Calculated properties

ordered TiIn₀.₅Al₁.₅ (Cmmm, no. 65) by r²SCAN → density 4.782 g/cm³, mean distance to the nearest neighbour 2.763 Å, lattice constant a 3.950 Å, lattice constant b 12.36 Å, lattice constant c 4.146 Å, mean distance from the In site to its 12 nearest neighbours 2.896 Å
SnTiMg₂ (P4/mmm, no. 123) by MACE-MPA-0 (machine-learned potential) → shear modulus (Hill average) 40.35 GPa, Young's modulus (Hill average) 100.2 GPa, elastic constant C11 105.4 GPa, elastic constant C12 49.63 GPa, elastic constant C13 44.10 GPa, elastic constant C33 96.40 GPa
Zn₂HgSeTe₂ (Imm2, no. 44), [010] axis strained uniaxially by +0.5% by HISS (remark: without LO-TO splitting) → highest zone-center phonon frequency 201 cm⁻¹
AgCaSrP (F4̄3m, no. 216) by MACE-MPA-0 (machine-learned potential) → bulk modulus 34 GPa
KP₃ (I4/mcm, no. 140) by r²SCAN → volume 31.0 Å³ per atom
SnPbZn₂S₄ (P2/m, no. 10) by rMS-RPBEl (remark: doubtful: it includes the strain energy of another functional's geometry) → formation energy -0.30 eV per atom
Cd₃Sr₂O₅ (Immm, no. 71) by r²SCAN → lowest optical phonon at the zone centre (negative if imaginary) -153.2 cm⁻¹
InCdPSe (R3m, no. 160), [0001] axis strained uniaxially by -1.5% by HSE06 → calculated band gap 1.33 eV